DFT results

compound & symmetry & case & functional & remark & result \\
\hline
amorphous Si$_3$N$_4$ film surface with NH$_2$ and NH site densities of 4.3 and 4.3 nm⁻², respectively & - & Mo(CO)6 adsorbed on a full inhibitor layer of HCOOH (bound by HCOOH + NH2* → CHO2* + NH3; 4.3 per nm²), less one molecule per cell,, 1.16 nm² supercell & transition-state theory on r2SCAN+rVV10 & not checked against measurements; one patch of a glass that a learned potential made; the slab has a lower form; with estimated vibrations & Arrhenius activation energy of molecular desorption (250 °C) 0.55 eV; log10 of the prefactor of molecular desorption in s⁻¹ (250 °C) 16.4; log10 of the rate constant of molecular desorption in s⁻¹ (150 °C) 9.8; log10 of the rate constant of molecular desorption in s⁻¹ (250 °C) 11.1; log10 of the rate constant of molecular desorption in s⁻¹ (350 °C) 11.9 \\
F_O in amorphous In-Ga oxide (In:Ga = 1:5) & - & on a threefold O site with Ga (1.84, 1.87 Å) and In (2.09 Å) neighbors in the defect-free host, Fermi energy at the conduction band edge, with respect to ½F$_2$ and ½O$_2$ & HISS & a learned potential made the glass; not checked against measurements; one site in one model; includes a lasting rearrangement of the glass & formation energy (charge +1) 0.02 eV \\
ZnInGaO4 & R3m & vacancy on O's site, ordered model, (1 Zn + 3 In)-coordinated O site, charge +2, no free-carrier scattering, 1e20 defects/cm³, averaged over directions & PBEsol (partly with r2SCAN force constants) + T-matrix and Boltzmann transport & the same calculation in r2SCAN missed its lab check on dopants that give free carriers; the defect's scattering is probably a little low; the real, disordered material conducts heat much less well; probably a little high, from the phonon mesh; a lower structure may have been missed; this charge state may not be the stable one & reduction of the lattice thermal conductivity at 300 K 19 %; added thermal resistivity at 300 K 9.8 m K/kW \\
tetragonal P42/nmc ZrO$_2$ with Ta substituting 6.25% of the cation sites and N substituting 3.12% of the anion sites & - & stress-free, Zr$_{30}$Ta$_2$O$_{62}$N$_2$ SQS supercell, one configuration & PBEsol & not checked against measurements & mean optical permittivity 5.72 \\
wurtzite Al$_{0.67}$Sc$_{0.33}$N alloyed with La at 8.33% of the cation sites & - & (0001) film, -3% epitaxial strain, one Al$_{28}$Sc$_{16}$La$_4$N$_{48}$ SQS supercell & PBEsol & not checked against measurements & lattice constant a 3.233 Å; lattice constant c 5.248 Å \\
niobium disilicide(10$\bar{1}$2) surface & P6$_4$22, no. 181 & outer planes as cut: Si/Si2/Si/NbSi at depths of 0.0/0.5/0.9/1.3 Å & optB88-vdW//rev-vdW-DF2 & not checked against measurements & surface energy (at mid-range chemical potentials) 2.05 J/m² \\
ZrO$_2$ with the monoclinic P21/c structure and 6.25% cationic substitution by Ce & - & epitaxially strained to the (001) plane of the polar phase at +2% biaxial strain, in its own lowest-energy orientation, single Zr$_{30}$Ce$_2$O$_{64}$ SQS & r2SCAN & not checked against measurements & theoretical band gap (counting any defect levels) 2.45 eV \\
gaseous Mo(CO)4(PH3)⁻ & - & doublet, anion of: tetracarbonyl(phosphine)molybdenum & ωB97X-D3(BJ) & - & shortest Mo-C distance (center to ligand) 1.927 Å; longest Mo-C distance (center to ligand) 2.023 Å; Mo-P distance 2.415 Å; smallest C-Mo-C angle 91 degrees; largest C-Mo-C angle 165 degrees; smallest C-Mo-P angle 88 degrees \\
neutral Ti atom interacting with a neutral Tc atom in vacuum & - & lowest electronic state found, unrestricted calculation & scalar-relativistic r2SCAN & - & net number of unpaired spins (0.6 Å apart) 1; net number of unpaired spins (0.7 Å apart) 1; net number of unpaired spins (0.8 Å apart) 1; net number of unpaired spins (0.9 Å apart) 1; net number of unpaired spins (1 Å apart) 1; net number of unpaired spins (1.1 Å apart) 1 \\
a regular O atom near the interface of amorphous SiO2 on amorphous InGaZnO4 & - & 5.6 Å into the amorphous SiO2 from interface 2, total charge +1, reaction: among the atoms of O-H, a step that breaks O-H and forms O-H & HISS & one path at one site in one model; not checked against measurements & reaction energy (final less initial state) 0.45 eV \\
amorphous SiO2 with 4.1 OH per nm² & - & reaction O-[C5H15N2Si]* + HfCl4 → O-HfCl3* + [C5H15N2Si]Cl at a full inhibitor layer of tris(dimethylamino)(methyl)silane (bound by SiMe(NMe2)3 + H* → SiC5H15N2* + C2H7N; 1.4 per nm²), less one molecule per cell,, 1.45 nm² cell, gas at 10 Pa & transition-state theory on ωB97M-V//r2SCAN+rVV10 & not checked against measurements; one patch of a glass that a learned potential made; the slab has a lower form; with estimated vibrations & log10 of the rate constant of the reaction from the adsorbed state in s⁻¹ (250 °C) -4.7 \\
the gas-phase dissociation SnH3F → SnH3 + F & - & - & ωB97M-V//ωB97X-D3(BJ) & not checked against measurements & bond dissociation energy at 0 K 5.00 eV \\
Ir(CH$_2$CHCH$_2$)* ⟶ Ir(CH$_2$CCH$_2$)* + H* at the Si-terminated (011) facet of IrSi (lattice constants b < a < c) & - & - & rev-vdW-DF2 & the barrier may be too low, as DFT didn't follow the whole path & C-H distance in the transition state (breaking bond) 1.62 Å; magnitude of the transition state's imaginary frequency (rigid slab) 930 cm-1; net Bader charge on the adsorbate in the transition state -0.76 e; zero-point correction to the forward barrier -0.19 eV \\
H-containing amorphous SiBCN (8 at.% H, simulated as Si$_{28}$B$_{24}$N$_{54}$C$_8$H$_{10}$) & - & reaction B-C + H2 → B-H + H-C of one molecule with one B-C bond, lowest-lying among such bonds considered & r2SCAN+rVV10 & barely checked against measurements; the glass is a bond-switching model; this glass's gap and easiest reactions may be those of defects; probably about 0.2 eV too low, to judge by coupled cluster on molecules & transition-state energy (relative to the free gas and the empty glass) 0.45 eV \\
a Si dangling bond (backed by two O and one Si) near the interface of SiO2 on Si(001) (model 2) & - & 0.9 Å into the amorphous SiO2 from interface 1, total charge 0, reaction: Si• + HF → Si-F + H & RPBE & one path at one site in one model; a route with other bond changes is lower; the released atom ends up bonded, not free; an end point may not be fully relaxed; more than one step, with one saddle converged; not checked against measurements & energy of the transition state relative to the neutral dangling bond alone and HF in the gas 0.95 eV \\
CF4 adsorbed on bare Rh(111) & - & coverage 1.01 per nm², intact & rev-vdW-DF2 & the same calculation in r2SCAN+rVV10 missed its lab check & adsorption energy (negative if bound) -0.16 eV \\
net reaction MoO$_2$Br$_2$(gas) + 3 H$_2$(gas) → Mo(solid) + 2 HBr(gas) + 2 H$_2$O(gas) & - & - & optB88-vdW//rev-vdW-DF2 & this method missed its lab check, putting depositions too far uphill & electronic reaction energy 0.97 eV; reaction free energy with each gas at 1 bar (200 °C) 1.16 eV; reaction free energy with each gas at 1 bar (300 °C) 1.12 eV; reaction free energy with each gas at 1 bar (400 °C) 1.10 eV \\
a-Ga-Zn-O (cation ratio Ga:Zn = 1:2) & - & Zn atom (bonded to 4 O at 1.92 to 2.05 Å) (the lower in coupling of 2 such), quenched structure 2, no defects & r2SCAN with semicore states & such values missed their lab check; a learned potential made the glass & quadrupole coupling C_Q of ⁶⁷Zn -21.1 MHz \\
aqueous cleavage of the Si-O bond of Si(OSi(OH)3)F2-OSi(OH)3 (a cluster model of SiO2) by HF & - & 3 additional explicit water molecules, 1 M etchant, associative mechanism & B3LYP-D4/C-PCM & this method missed its lab check & Gibbs energy rise at 25 °C (between the two points that set ωB97M-V's barrier) 26.6 kJ/mol \\
hydroxylated monoclinic ZrO$_2$($\bar{1}$11) with 4.5×10¹⁴ bridging OH/cm², after adsorbing 1.5×10¹⁴ HCl/cm² & - & 1.33 nm² surface cell & r2SCAN+rVV10 & a rebuilt layer, which a real surface needn't reach & mean Bader charge (added H bonded to 1 O) 0.64 e; mean H-O bond length (added H bonded to 1 O) 0.991 Å \\
neutral Cu atom interacting with a neutral Ge atom in vacuum & - & lowest state found, E(AB) − E(A) − E(B) & scalar-relativistic ωB97M-V & not checked against measurements & interaction energy (2 Å apart) -1.607 eV \\
the gas-phase reaction WO2(NEtMe)2 → WO2(NEtMe) + NEtMe & - & - & a collision-limit estimate on CCSD(T)//PBE0-D3(BJ) & not checked against measurements & log10 of an upper bound on the high-pressure rate constant in s⁻¹ (200 °C) -20.2; log10 of an upper bound on the high-pressure rate constant in s⁻¹ (300 °C) -13.1; log10 of an upper bound on the high-pressure rate constant in s⁻¹ (400 °C) -8.2 \\
gas-phase dissociation InMeF2⁺ → InMeF + F⁺ & - & - & ωB97M-V//ωB97X-D3(BJ) & not checked against measurements & dissociation energy at 0 K 11.69 eV \\
wz-AlN:Ca,Hf with 8.33% Ca and 8.33% Hf as percentages of all cation sites & - & (0001) film, -3% epitaxial strain, one Al$_{40}$Ca$_4$Hf$_4$N$_{48}$ SQS supercell & r2SCAN & the same calculation in r2SCAN+rVV10 missed its lab check & optical permittivity perpendicular to c 4.56; optical permittivity along c 4.82 \\
gaseous MoO(OMe)2⁻ & - & doublet, anion of: dimethoxooxomolybdenum & r2SCAN-D4//ωB97X-D3(BJ) & - & electronic energy of the quartet relative to the doublet 0.19 eV \\
neutral C atom interacting with a neutral Os atom in vacuum & - & lowest-energy state found, classical scattering from the repulsive branch, as a function of c.m. collision energy & scalar-relativistic r2SCAN & not checked against measurements & momentum-transfer cross section (at 100 eV) 2.55 Å²; momentum-transfer cross section (at 300 eV) 1.59 Å²; momentum-transfer cross section (at 1000 eV) 0.801 Å²; momentum-transfer cross section (at 3000 eV) 0.376 Å² \\
Au4/Ir(111) & - & lowest-lying isomer found, unreacted with the support & RPBE & the same calculation in r2SCAN+rVV10 missed its lab check; a larger cell may hold a lower, longer shape & binding energy per atom against isolated adatoms (positive if bound) 0.05 eV; energy to detach one atom as an isolated adatom 0.04 eV; energy per atom relative to the bulk metal -0.01 eV; binding energy per atom against free atoms (positive if bound) 2.47 eV; energy to split into adsorbed clusters of 2 and 2 atoms 0.11 eV \\
the aqueous cleavage of the Si-Si bond of Si(OSiH3)3-SiH3 (a cluster model of silicon under its native oxide) by water & - & 3 further explicit waters, in pure water, associative path & LC-ωPBE-D3(BJ)/SMD//B3LYP-D4 & this method missed its lab check & Gibbs energy of the reactant complex relative to the separated reactants (25 °C) 30.0 kJ/mol; Gibbs energy of the first transition state relative to the separated reactants (Si-O forms and 2 H transfers, 25 °C) 93.3 kJ/mol; Gibbs energy of the first intermediate relative to the separated reactants (adduct, 25 °C) 82.0 kJ/mol; Gibbs energy of the second transition state relative to the separated reactants (H transfer, 25 °C) 83.9 kJ/mol; Gibbs energy of the second intermediate relative to the separated reactants (adduct, 25 °C) 77.5 kJ/mol; Gibbs energy of the third transition state relative to the separated reactants (Si-Si breaks and H transfer, 25 °C) 126.5 kJ/mol \\
HfSi2 & Cmcm & randomly placed Hf vacancies, 5.9 per 100 lattice sites, or 18% of the Hf sites, atoms at rest, averaged over directions & r2SCAN + Kubo-Greenwood on PBEsol geometries & not checked against measurements & residual resistivity 129 μΩ cm; residual resistivity per defect concentration 22 μΩ cm per % of sites \\
HCl adsorbed on a bare GaN(10$\bar{1}$0) slab & - & coverage 1.01 per nm², reacted: split into Cl (on Ga) and H (on N), 1 Cl-H bond opened & r2SCAN+rVV10 & - & net Bader charge on the adsorbate's original atoms -0.26 e; vacuum level shift on adsorption 0.46 eV \\
alpha-aluminium oxide & R$\bar{3}$c, no. 167 & vanadium-on-Al substitution, q = -1, 3 unpaired spins & PBEsol & - & on-site force constant of V (softest direction) 21.3 eV/Å²; on-site force constant of V (intermediate direction) 24.4 eV/Å²; on-site force constant of V (stiffest direction) 24.4 eV/Å² \\
monoclinic (P21/c) Hf0.5Zr0.5O2 with B on 12.5% of the cation sites and compensating vacancies on 3.12% of the O sites & - & stress-free, one quasi-random Hf14Zr14B4O62 cell & LDA & not checked against measurements & energy relative to the polar Pca21 phase -54.7 meV per formula unit \\